Calculated properties

rocksalt manganese monoselenide
functional: HSE06
calculated electronic band gap: 2.31 eV
experimental value: band gap 2.5 eV (NaCl type)

intermetallic CaAcZn₂ (#225)
functional: PBEsol
shear modulus: 25 GPa
E-modulus: 62 GPa

LuTiSbO₆ (#149)
functional: HSE06
enthalpy of formation: -2.67 eV/atom

NbO(PO4) (Cc)
functional: DD-r²SCANH with spin-orbit coupling
calculated electronic band gap: 6.13 eV